DFT results

formula & symmetry & case & functional & single-grain lattice thermal conductivity κ$_{l}$ (a axis, 100 nm grain) [W m-1 K-1] & grain-interior phonon thermal conductivity parallel to b at 100 nm grain size [W m-1 K-1] & lattice thermal conductivity κ$_{L}$ of an individual 100 nm crystallite along the c axis [W m-1 K-1] \\
\hline
monoclinic CaFe$_{2}$Si$_{4}$O$_{12}$ & C2 & 300 K & r2SCAN+U & 3.4 & 3.2 & 5.0 \\
monoclinic Fe$_{2}$Ge$_{3}$O$_{8}$ & C2/m & 300 K & r2SCAN+U & 5.8 & 8.4 & 9.4 \\